{"compound": "BiO2", "space_group": "C2/c", "method": "r²SCAN", "shortest Bi–X distance (X in the first shell) [Å]": 2.090, "maximum distance from Bi to its first-shell neighbors [Å]": 2.312}
{"compound": "rhombohedral LaBiRuAlO6", "space_group": "R3, no. 146", "system": "external pressure of 12 GPa", "method": "r²SCAN", "remark": "doubtful: two programs disagree under PBEsol", "shortest Bi–X distance (X in the first shell) [Å]": 2.367, "maximum distance from Bi to its first-shell neighbors [Å]": 2.374}
{"compound": "monoclinic In2BiSbSe4", "space_group": "P2/m, no. 10", "method": "r²SCAN", "shortest Bi–X distance (X in the first shell) [Å]": 2.978, "maximum distance from Bi to its first-shell neighbors [Å]": 2.979}
{"compound": "monoclinic ScBiO3", "space_group": "Cc, no. 9", "method": "GGA-PBEsol", "shortest Bi–X distance (X in the first shell) [Å]": 2.189, "maximum distance from Bi to its first-shell neighbors [Å]": 2.467}
{"compound": "monoclinic BiSbSeTe2", "space_group": "P2/m, no. 10", "method": "r2SCAN+D3(BJ)", "shortest Bi–X distance (X in the first shell) [Å]": 3.043, "maximum distance from Bi to its first-shell neighbors [Å]": 3.058}